Computed values

With r2SCAN+rVV10, we obtain for the monoclinic MoO2(10-1)/Sr3P4(010) interface a smallest cross-interface atomic separation of 2.34 Å and an interface dipole potential step ΔV of 1.33 eV.